Within GGA-PBEsol, ordered Mg0.2Hg0.8Te (I-4m2) (+2.25% shear strain between [110] and [001]) is found to have a strain energy per atom of 1.004 meV atom⁻¹ and a shearing stress of 0.419 GPa.

BRe3 (Cmcm) (-0.8% uniaxial strain along [100]) was studied in GGA-PBE (remark: doubtful), where its strain energy per atom equals 1.057 meV atom⁻¹.

BST50 (P4/mmm) (+3% biaxial strain in the (001) plane) was studied in CHGNet 0.3.0+D3(BJ) (machine-learned potential), where its strain energy per atom equals 19.85 meV atom⁻¹ and its avg. in-plane stress (+ = tension) equals 8.287 GPa.

CLi (Immm) (+4.5% biaxial strain in the (001) plane) was studied in PBE+D3, where its strain energy per atom equals 16.45 meV atom⁻¹ and its avg. in-plane stress (+ = tension) equals 5.037 GPa.

Within MACE-MPA-0 (machine-learned potential), copper(II) tungstate (P-1) (+1% uniaxial strain along [010]) is found to have a strain energy per atom of 0.483 meV atom⁻¹ and a σ (uniaxial, tension positive) of 1.308 GPa.

MoZrSe4 (P-6m2) (+2% biaxial strain in the (0001) plane) was studied in GFN1-xTB (tight binding) (remark: doubtful: it relaxed to a cell whose proportions differ from the given one's by over 8%), where its strain energy per atom equals 7.961 meV atom⁻¹ and its avg. in-plane stress (+ = tension) equals 2.807 GPa.

Cd6SSe2Te3 (Cm) (-1.5% biaxial strain in the (001) plane) was studied in Stillinger-Weber (force field), where its strain energy per atom equals 3.639 meV atom⁻¹ and its avg. in-plane stress (+ = tension) equals -1.298 GPa.

ordered Ge0.5Si0.5O2 (C2) (-0.75% biaxial strain in the (001) plane) was studied in PET-MAD-S 1.6 (machine-learned potential), where its strain energy per atom equals 0.395 meV atom⁻¹ and its avg. in-plane stress (+ = tension) equals -0.542 GPa.

Within EDIP (force field), 14H-silicon carbide (+0.75% biaxial strain in the (10-10) plane) is found to have a strain energy per atom of 1.769 meV atom⁻¹ and an avg. in-plane stress (+ = tension) of 3.615 GPa.

Within GGA-PBEsol, a sheet of Hg3AsSe4I (+2% biaxial strain in its plane) is found to have a strain energy per atom of 3.833 meV atom⁻¹ and an average in-plane stress (tensile positive) of 0.549 N/m.

CoMnNi3Pd3 (P-4m2) (+1% uniaxial strain along [001]) was studied in SevenNet-l3i5 (machine-learned potential), where its strain energy per atom equals 0.455 meV atom⁻¹ and its σ (uniaxial, tension positive) equals 1.149 GPa.

Ba2TiSnO6 (P4mm) (-2% biaxial strain in the (001) plane) was studied in GGA-PBE (remark: doubtful), where its strain energy per atom equals 10.56 meV atom⁻¹.

S6SnTa3 (P6_3/mcm) (-1% biaxial strain in the (11-20) plane) was studied in SevenNet-0 (machine-learned potential), where its strain energy per atom equals 1.342 meV atom⁻¹ and its avg. in-plane stress (+ = tension) equals -0.995 GPa.

HfMo2N6W3 (P-3m1) (+2% biaxial strain in the (0001) plane) was studied in MACE-MPA-0 (machine-learned potential), where its strain energy per atom equals 16.72 meV atom⁻¹ and its avg. in-plane stress (+ = tension) equals 11.96 GPa.

Within PET-OMAD-S+D3(BJ) (machine-learned potential), ordered Hf0.5Ti0.5I4 (P2) (+1% uniaxial strain along [100]) is found to have a strain energy per atom of 0.437 meV atom⁻¹ and a σ (uniaxial, tension positive) of 0.417 GPa.

Within PET-OMAD-S (machine-learned potential), CNTaZr (P3m1) (-1% biaxial strain in the (0001) plane) is found to have a strain energy per atom of 4.306 meV atom⁻¹ and an avg. in-plane stress (+ = tension) of -6.139 GPa.

NZr2 (P4_2/mnm) (-3% biaxial strain in the (001) plane) was studied in PET-OMat-S (machine-learned potential), where its strain energy per atom equals 29.83 meV atom⁻¹ and its avg. in-plane stress (+ = tension) equals -11.28 GPa.

Within MACE-MPA-0 (machine-learned potential), Ag3In3SnSb (Pmm2) (+2.4% uniaxial strain along [010]) (remark: doubtful: it relaxed to a cell whose proportions differ from the given one's by over 8%) is found to have a strain energy per atom of 0.677 meV atom⁻¹ and a σ (uniaxial, tension positive) of 0.321 GPa.

caesium hexafluorotitanate (P-3m1) (-2.4% uniaxial strain along [1-100]) was studied in PET-OMat-S+D3(BJ) (machine-learned potential), where its strain energy per atom equals 1.286 meV atom⁻¹ and its σ (uniaxial, tension positive) equals -0.902 GPa.

Within BLYP, a two-dimensional crystal of hafnium silicon telluride (+1% biaxial strain in its plane) is found to have a strain energy per atom of 2.386 meV atom⁻¹ and an average in-plane stress (tensile positive) of 1.714 N/m.

Al3Co2Ni2 (R-3m) (+1.2% biaxial strain in the (0001) plane) was studied in MEAM (force field), where its strain energy per atom equals 1.727 meV atom⁻¹ and its avg. in-plane stress (+ = tension) equals 1.725 GPa.

Sr2RuSnO6 (I4/m) (+1.6% uniaxial strain along [001]) was studied in SevenNet-0 (machine-learned potential), where its strain energy per atom equals 1.712 meV atom⁻¹ and its σ (uniaxial, tension positive) equals 2.534 GPa.

HfO6Sr2Ti (Amm2) (-3% uniaxial strain along [010], other dimensions held) was studied in SevenNet-0 (machine-learned potential), where its strain energy per atom equals 9.895 meV atom⁻¹ and its σ (uniaxial, tension positive) equals -8.103 GPa.

Fe2MnNi5Pt4 (Pmm2) (+1.5% uniaxial strain along [100]) was studied in PET-OMat-S (machine-learned potential), where its strain energy per atom equals 1.523 meV atom⁻¹ and its σ (uniaxial, tension positive) equals 2.128 GPa.